Computed values

Ca2Pd9Bi in P4/mmm, tetragonal, neutral vacant Pd site (Va_Pd) (site 3 of 4), 24-atom cell
functional: HSE06
DOS near EF (about ±0.4 eV): 0.295 states/eV per atom

fluorite-type PtSn2, Ga-for-Pt substitution (Ga_Pt), 1 in 8
functional: vdW-DF2
remark: doubtful
DOS near EF (about ±0.4 eV): 0.468 states/eV per atom

Rh2Pt in Pnma, orthorhombic
functional: LDA
DOS near EF (about ±0.4 eV): 1.563 states/eV per atom

RuRh4 in C2/m, monoclinic
functional: HSE06
DOS near EF (about ±0.4 eV): 0.879 states/eV per atom

Ag5Al7 in Pm, monoclinic
functional: r2SCAN
DOS near EF (about ±0.4 eV): 0.259 states/eV per atom

HfPt5Al in P4/mmm, tetragonal
functional: PBEsol
DOS near EF (about ±0.4 eV): 0.358 states/eV per atom

SrPt4In in F-43m, cubic, Tl-for-In substitution (Tl_In), 1 in 4
functional: LAK
DOS near EF (about ±0.4 eV): 0.353 states/eV per atom

Tl8Ga in C2/m, monoclinic
functional: PBEsol
DOS near EF (about ±0.4 eV): 0.444 states/eV per atom

TaW2Mo2Si10 in I4/mmm, tetragonal
functional: PBEsol
DOS near EF (about ±0.4 eV): 0.174 states/eV per atom
Hill shear modulus: 182.6 GPa
Young's modulus (Voigt–Reuss–Hill average): 428.6 GPa
C11: 383.1 GPa
C12: 145.0 GPa
C13: 100.5 GPa

MgLa2Sn8 in P4/mmm, neutral H interstitial, 33-atom cell
functional: BEEF-vdW
DOS near EF (about ±0.4 eV): 0.542 states/eV per atom

Hf3Cu in P4/mmm, tetragonal, Ni-for-Cu substitution (Ni_Cu), 1 in 8
functional: PBEsol
DOS near EF (about ±0.4 eV): 0.866 states/eV per atom

FePt3 in P4/mmm, tetragonal, Ni-for-Pt substitution (Ni_Pt) (site 2 of 2), 1 in 24
functional: HSE12
DOS near EF (about ±0.4 eV): 0.332 states/eV per atom
electron spin polarization in an energy window around EF: -10.25 %
largest on-site spin moment: 4.026 μ_B